At the r²SCAN-D4/SMD//B3LYP-D4 with no outer waters and a literature proton hydration energy level, the dissociation of [Cu(NH3)2(H2O)4]²⁺ into [Cu(NH3)2(OH)(H2O)2]⁺, H2O and H⁺ in water (remark: the same calculation in ωB97M-V/SMD missed its lab check; the method's mean absolute error on like measurements is 4.0 log units) shows an acid dissociation constant (pKa) at 25 °C of 6.5.
At the r²SCAN-D4/SMD//B3LYP-D4 with no outer waters and a literature proton hydration energy level, the acid dissociation [Fe(CH3N5)(OH)(H2O)4]²⁺ ⇌ [Fe(CH3N5)(OH)2(H2O)3]⁺ + H⁺ in water (ligand, in any protonation state: 5-aminotetrazolate) (remark: the same calculation in ωB97M-V/SMD missed its lab check; the method's mean absolute error on like measurements is 4.0 log units) shows an acid dissociation constant (pKa) at 25 °C of 0.1.
According to r²SCAN-D4/SMD//B3LYP-D4 with no outer waters and a literature proton hydration energy, the aqueous acid–base equilibrium [As(H2PO4)(OH)2] ⇌ H⁺ + [As(HPO4)(OH)2]⁻ (ligand, in any protonation state: phosphate) (remark: the same calculation in ωB97M-V/SMD missed its lab check; the method's mean absolute error on like measurements is 4.0 log units) has an acid dissociation constant (pKa) at 25 °C of 1.6.
At the DLPNO-CCSD(T)/CBS//B3LYP-D4 plus ωB97M-V/SMD solvation with no outer waters and a literature proton hydration energy level, [GaCl2(H2O)4]⁺ = [GaCl2(OH)(H2O)2] + H2O + H⁺ (aqueous) (remark: the same calculation in ωB97M-V/SMD missed its lab check; the method's mean absolute error on like measurements is 4.4 log units) shows an acid dissociation constant (pKa) at 25 °C of -2.5.
At the ωB97M-V/SMD//B3LYP-D4 with no outer waters and a literature proton hydration energy level, the acid dissociation [Ga(HO2)(H2O)5]²⁺ ⇌ [Ga(HO2)(OH)(H2O)4]⁺ + H⁺ in water (ligand, in any protonation state: peroxide) (remark: this method missed its lab check; the method's mean absolute error on like measurements is 4.1 log units) shows an acid dissociation constant (pKa) at 25 °C of -2.0 and a standard reaction free energy ΔG° at 25 °C of -11.2 kJ mol⁻¹.
According to ωB97M-V/SMD//B3LYP-D4 with no outer waters and a literature proton hydration energy, the dissociation of aqueous [Hf(C4H3O6)(OH)(H2O)3] into [Hf(C4H3O6)(OH)2(H2O)]⁻, H⁺ and H2O (ligand, in any protonation state: L-tartrate) (remark: this method missed its lab check; the method's mean absolute error on like measurements is 4.1 log units) has an acid dissociation constant (pKa) at 25 °C of 0.1 and a standard reaction free energy ΔG° at 25 °C of 0.5 kJ mol⁻¹.
According to ωB97M-V/SMD//B3LYP-D4 with 12 explicit outer waters, the aqueous equilibrium [Ce(OH)(H2O)7]³⁺ ⇌ [CeO(H2O)6]²⁺ + H2O + H⁺ (remark: this method missed its lab check; the method's mean absolute error on like measurements is 1.6 log units) has an acid dissociation constant (pKa) at 25 °C of 0.6 and a standard reaction free energy ΔG° at 25 °C of 3.2 kJ mol⁻¹.
At the PBE0-D3(BJ)/SMD//B3LYP-D4 with no outer waters and a literature proton hydration energy level, [Ga(C6H5N3)(H2O)5]3+ = [Ga(C6H5N3)(OH)(H2O)4]2+ + H+ (aqueous) (ligand, in any protonation state: benzotriazole) (remark: the same calculation in ωB97M-V/SMD missed its lab check; the method's mean absolute error on like measurements is 4.1 log units) shows an acid dissociation constant (pKa) at 25 °C of -1.5.
At the ωB97M-V/SMD//B3LYP-D4 with no outer waters and a literature proton hydration energy level, the aqueous acid–base equilibrium [MoO2(C2H4NO2)(OH)(H2O)] ⇌ H⁺ + [MoO3(C2H4NO2)(H2O)]⁻ (ligand, in any protonation state: glycinate) (remark: this method missed its lab check; the method's mean absolute error on like measurements is 4.1 log units) shows an acid dissociation constant (pKa) at 25 °C of 2.4 and a standard reaction free energy ΔG° at 25 °C of 13.9 kJ mol⁻¹.
According to r²SCAN-D4/SMD//B3LYP-D4 with no outer waters and a literature proton hydration energy, [Pb(HO2)(H2O)4]⁺ = [Pb(HO2)(OH)(H2O)2] + H2O + H⁺ (aqueous) (ligand, in any protonation state: peroxide) (remark: the same calculation in ωB97M-V/SMD missed its lab check; the method's mean absolute error on like measurements is 4.0 log units) has an acid dissociation constant (pKa) at 25 °C of 6.9.
According to ωB97M-V/SMD//B3LYP-D4 with no outer waters and a literature proton hydration energy, [Co(C3H4N2)(H2O)5]3+ = [Co(C3H3N2)(H2O)5]2+ + H+ (aqueous) (ligand, in any protonation state: imidazole) (remark: this method missed its lab check; the method's mean absolute error on like measurements is 4.1 log units; a ligand is largely a radical, so the oxidation state is only formal; a species may have a lower form) has an acid dissociation constant (pKa) at 25 °C of -7.6 and a standard reaction free energy ΔG° at 25 °C of -43.5 kJ mol⁻¹.
According to PBE0-D3(BJ)/SMD//B3LYP-D4 with 12 explicit outer waters, the dissociation of [Zn(C3H4N2)(H2O)5]²⁺ into [Zn(C3H4N2)(OH)(H2O)3]⁺, H2O and H⁺ in water (ligand, in any protonation state: pyrazole) (remark: the same calculation in ωB97M-V/SMD missed its lab check; the method's mean absolute error on like measurements is 2.2 log units) has an acid dissociation constant (pKa) at 25 °C of 5.0.
At the ωB97M-V/SMD//B3LYP-D4 with 12 explicit outer waters plus a DLPNO-CCSD(T) correction found without them level, the aqueous deprotonation step [Hf(OH)5(H2O)]⁻ → [Hf(OH)6]²⁻ + H⁺ (remark: the same calculation in ωB97M-V/SMD missed its lab check; the method's mean absolute error on like measurements is 1.9 log units; a structure keeps a stray imaginary mode) shows an acid dissociation constant (pKa) at 25 °C of 9.9.
At the r²SCAN-D4/SMD//B3LYP-D4 with 12 explicit outer waters level, the aqueous acid–base equilibrium [Ag(OH)(H2O)] ⇌ H⁺ + [Ag(OH)2]⁻ (remark: the same calculation in ωB97M-V/SMD missed its lab check; the method's mean absolute error on like measurements is 2.6 log units) shows an acid dissociation constant (pKa) at 25 °C of 7.9.
According to PBE0-D3(BJ)/SMD//B3LYP-D4 with 12 explicit outer waters, the dissociation of [ZrF(OH)(H2O)6]²⁺ into [ZrF(OH)2(H2O)4]⁺, H2O and H⁺ in water (remark: the same calculation in ωB97M-V/SMD missed its lab check; the method's mean absolute error on like measurements is 2.2 log units) has an acid dissociation constant (pKa) at 25 °C of 1.3.
At the r²SCAN-D4/SMD//B3LYP-D4 with no outer waters and a literature proton hydration energy level, [Fe(C6H6O7)(H2O)4]⁺ = [Fe(C6H5O7)(H2O)3] + H2O + H⁺ (aqueous) (ligand, in any protonation state: citrate) (remark: the same calculation in ωB97M-V/SMD missed its lab check; the method's mean absolute error on like measurements is 4.0 log units) shows an acid dissociation constant (pKa) at 25 °C of -2.0.
According to PBE0-D3(BJ)/SMD//B3LYP-D4 with no outer waters and a literature proton hydration energy, the aqueous equilibrium [SiF2(OH)3]⁻ ⇌ [SiO2F2]²⁻ + H2O + H⁺ (remark: the same calculation in ωB97M-V/SMD missed its lab check; the method's mean absolute error on like measurements is 4.1 log units) has an acid dissociation constant (pKa) at 25 °C of 25.8.
At the PBE0-D3(BJ)/SMD//B3LYP-D4 with 12 explicit outer waters level, the aqueous equilibrium [Ru(CH3N5)(OH)(H2O)4]²⁺ ⇌ [Ru(CH3N5)(OH)2(H2O)3]⁺ + H⁺ (ligand, in any protonation state: 5-aminotetrazolate) (remark: the same calculation in ωB97M-V/SMD missed its lab check; the method's mean absolute error on like measurements is 2.2 log units) shows an acid dissociation constant (pKa) at 25 °C of 2.2.
According to ωB97M-V/SMD//B3LYP-D4 with 12 explicit outer waters plus a DLPNO-CCSD(T) correction found without them, the reaction [Si(C2H3O2)(OH)3] + H2O ⇌ [Si(C2H3O2)(OH)4]⁻ + H⁺ in aqueous solution (ligand, in any protonation state: acetate) (remark: the same calculation in ωB97M-V/SMD missed its lab check; the method's mean absolute error on like measurements is 1.9 log units) has an acid dissociation constant (pKa) at 25 °C of 8.2.
According to ωB97M-V/SMD//B3LYP-D4 with no outer waters and a literature proton hydration energy, the aqueous equilibrium [Al(HSO4)(H2O)5]²⁺ ⇌ [Al(SO4)(H2O)5]⁺ + H⁺ (ligand, in any protonation state: sulfate) (remark: this method missed its lab check; the method's mean absolute error on like measurements is 4.1 log units) has an acid dissociation constant (pKa) at 25 °C of -10.1 and a standard reaction free energy ΔG° at 25 °C of -57.6 kJ mol⁻¹.
According to LC-ωPBE-D3(BJ)/SMD//B3LYP-D4 with no outer waters and a literature proton hydration energy, the aqueous acid–base equilibrium [Ru(C6H5O7)(H2O)3] ⇌ H⁺ + [Ru(C6H5O7)(OH)(H2O)2]⁻ (ligand, in any protonation state: citrate) (remark: the same calculation in ωB97M-V/SMD missed its lab check; the method's mean absolute error on like measurements is 4.1 log units) has an acid dissociation constant (pKa) at 25 °C of 5.9.
According to ωB97M-V/SMD//B3LYP-D4 with 12 explicit outer waters, the aqueous equilibrium [Pd(NH3)3(H2O)]²⁺ ⇌ [Pd(NH3)3(OH)]⁺ + H⁺ (remark: this method missed its lab check; the method's mean absolute error on like measurements is 1.6 log units) has an acid dissociation constant (pKa) at 25 °C of 5.7 and a standard reaction free energy ΔG° at 25 °C of 32.4 kJ mol⁻¹.
According to r²SCAN-D4/SMD//B3LYP-D4 with no outer waters and a literature proton hydration energy, the aqueous equilibrium [MnO3(OH)] ⇌ [MnO4]⁻ + H⁺ (remark: the same calculation in ωB97M-V/SMD missed its lab check; the method's mean absolute error on like measurements is 4.0 log units) has an acid dissociation constant (pKa) at 25 °C of -9.2.
According to r²SCAN-D4/SMD//B3LYP-D4 with 12 explicit outer waters, the reaction [Al(C10H12N2O8)]⁻ + H2O ⇌ [Al(C10H12N2O8)(OH)]²⁻ + H⁺ in aqueous solution (ligand, in any protonation state: ethylenediaminetetraacetate) (remark: the same calculation in ωB97M-V/SMD missed its lab check; the method's mean absolute error on like measurements is 2.6 log units) has an acid dissociation constant (pKa) at 25 °C of 4.7.
According to DLPNO-CCSD(T)/CBS//B3LYP-D4 plus ωB97M-V/SMD solvation with no outer waters and a literature proton hydration energy, the aqueous acid–base equilibrium [Ta(H3SiO4)(OH)4(H2O)] ⇌ H⁺ + [TaO(H3SiO4)(OH)3(H2O)]⁻ (ligand, in any protonation state: silicate) (remark: the same calculation in ωB97M-V/SMD missed its lab check; the method's mean absolute error on like measurements is 4.4 log units) has an acid dissociation constant (pKa) at 25 °C of 3.1.
According to r²SCAN-D4/SMD//B3LYP-D4 with no outer waters and a literature proton hydration energy, the aqueous equilibrium [WO2F2(H2O)2] ⇌ [WO2F2(OH)(H2O)]⁻ + H⁺ (remark: the same calculation in ωB97M-V/SMD missed its lab check; the method's mean absolute error on like measurements is 4.0 log units) has an acid dissociation constant (pKa) at 25 °C of -0.5.
According to ωB97M-V/C-PCM//B3LYP-D4 with no outer waters and a literature proton hydration energy, the aqueous equilibrium [Ru(C3H4N2)(H2O)5]³⁺ ⇌ [Ru(C3H4N2)(OH)(H2O)4]²⁺ + H⁺ (ligand, in any protonation state: pyrazole) (remark: the same calculation in ωB97M-V/SMD missed its lab check) has an acid dissociation constant (pKa) at 25 °C of -12.7.
According to r²SCAN-D4/SMD//B3LYP-D4 with 12 explicit outer waters, the dissociation of [In(C3H3O4)(H2O)5]²⁺ into [In(C3H2O4)(H2O)4]⁺, H2O and H⁺ in water (ligand, in any protonation state: malonate) (remark: the same calculation in ωB97M-V/SMD missed its lab check; the method's mean absolute error on like measurements is 2.6 log units) has an acid dissociation constant (pKa) at 25 °C of -0.7.
At the LC-ωPBE-D3(BJ)/SMD//B3LYP-D4 with no outer waters and a literature proton hydration energy level, the dissociation of [PbCl(H2O)3]⁺ into [PbCl(OH)(H2O)2] and H⁺ in aqueous solution (remark: the same calculation in ωB97M-V/SMD missed its lab check; the method's mean absolute error on like measurements is 4.1 log units) shows an acid dissociation constant (pKa) at 25 °C of 9.6.
At the ωB97M-V/SMD//B3LYP-D4 with 12 explicit outer waters level, the acid ionization C5H12NO2S⁺(aq) ⇌ H⁺(aq) + C5H11NO2S(aq) (ligand, in any protonation state: L-methioninate) (remark: the method's mean absolute error on like measurements is 1.1 log units) shows an acid dissociation constant (pKa) at 25 °C of 0.7 and a standard reaction free energy ΔG° at 25 °C of 4.1 kJ mol⁻¹.
According to DLPNO-CCSD(T)/CBS//B3LYP-D4 plus ωB97M-V/SMD solvation with no outer waters and a literature proton hydration energy, the aqueous acid–base equilibrium [WF5(OH)] ⇌ H⁺ + [WOF5]⁻ (remark: the same calculation in ωB97M-V/SMD missed its lab check; the method's mean absolute error on like measurements is 4.4 log units) has an acid dissociation constant (pKa) at 25 °C of -21.5.
According to ωB97M-V/SMD//B3LYP-D4 with 12 explicit outer waters, the aqueous equilibrium [Mn(OH)3(H2O)2]⁻ ⇌ [Mn(OH)4]²⁻ + H2O + H⁺ (remark: this method missed its lab check; the method's mean absolute error on like measurements is 1.6 log units) has an acid dissociation constant (pKa) at 25 °C of 13.8 and a standard reaction free energy ΔG° at 25 °C of 78.8 kJ mol⁻¹.